## CsGe (C2/c)
r²SCAN results
magnetic moment: 0.00 μB per atom

## Sr$_{4}$HfTi$_{3}$O$_{12}$ (Cmmm)
HSE06 results
magnetic moment: 0.00 μB per atom

## Fe$_{3}$Co$_{2}$ (R$\bar{3}$m)
r²SCAN results
magnetic moment: 2.39 μB per atom

## NaLiP2O6 (C2)
HSE06 results
magnetic moment: 0.00 μB per atom

## SrNb$_{3}$O$_{6}$ (P$\bar{6}$2m)
r²SCAN results
magnetic moment: 0.00 μB per atom

## TlVWO$_{6}$ (Ima2)
r²SCAN results
magnetic moment: 0.00 μB per atom

## IrSBr5 (P-1)
r²SCAN+rVV10 results
magnetic moment: 0.00 μB per atom

## ScPa$_{3}$S$_{4}$ (Pm$\bar{3}$m)
r²SCAN results
remark: the magnetic order is undecided
magnetic moment: 0.19 μB per atom

## CsPbScO$_{4}$ (P2$_{1}$/m)
r²SCAN+rVV10 results
magnetic moment: 0.00 μB per atom

## SbCNCl$_{6}$ (Cmc2$_{1}$)
r²SCAN+D4 results
magnetic moment: 0.00 μB per atom

## CuVOF$_{5}$ (P4)
r²SCAN+U+rVV10 results
magnetic moment: 0.00 μB per atom

## Cs5AuTe2 (P4/nmm)
PBE results
magnetic moment: 0.00 μB per atom

## TbO(OH) (P21/m)
r²SCAN results
remark: 4f moments left out
magnetic moment: 0.00 μB per atom

## TaB (Fm-3m)
r²SCAN+rVV10 results
magnetic moment: 0.00 μB per atom

## Ni$_{6}$SbTe$_{2}$ (I4mm)
r²SCAN results
magnetic moment: 0.00 μB per atom

## ThSbN (I4/mmm)
r²SCAN results
magnetic moment: 0.00 μB per atom

## Cs$_{2}$TlCrCl$_{6}$ (Fm$\bar{3}$m)
r²SCAN+U+rVV10 results
magnetic moment: 0.00 μB per atom

## LiV$_{3}$O$_{4}$ (P2$_{1}$)
r²SCAN+U results
magnetic moment: 0.00 μB per atom

## WIrPt (Pnma)
r²SCAN results
magnetic moment: 0.00 μB per atom

## NaPrPb$_{6}$ (P6$_{3}$/mmc)
r²SCAN results
remark: 4f moments left out
magnetic moment: 0.00 μB per atom

## Cs$_{2}$PdIrO$_{4}$ (Amm2)
r²SCAN results
magnetic moment: 0.00 μB per atom

## Li$_{4}$Fe$_{3}$TiO$_{8}$ (C2/m)
r²SCAN+U results
magnetic moment: 0.00 μB per atom

## ZnBeCr$_{4}$S$_{8}$ (F$\bar{4}$3m)
r²SCAN results
magnetic moment: 0.00 μB per atom

## Li$_{5}$Mn$_{3}$F$_{12}$ (P$\bar{1}$)
r²SCAN results
magnetic moment: 0.00 μB per atom

## LaCu$_{2}$B$_{2}$C (I4/mmm)
r²SCAN results
magnetic moment: 0.00 μB per atom

## Cs$_{2}$CuO$_{2}$ (I4/mmm)
HSE06 results
magnetic moment: 0.00 μB per atom

## RbLaSe$_{2}$ (R$\bar{3}$m)
HSE06 results
magnetic moment: 0.00 μB per atom

## NaBrF$_{4}$ (I4/mcm)
r²SCAN results
magnetic moment: 0.00 μB per atom

## demicheleite-(I) (BiSI)
vdW-DF3-opt2 results
magnetic moment: 0.00 μB per atom

## BaCdAl (Pnma)
r²SCAN+rVV10 results
magnetic moment: 0.00 μB per atom

## BeTiN$_{2}$ (C2/m)
r²SCANh results
magnetic moment: 0.00 μB per atom

## Sr2ScRuO6 (I4/m)
r²SCAN results
magnetic moment: 0.00 μB per atom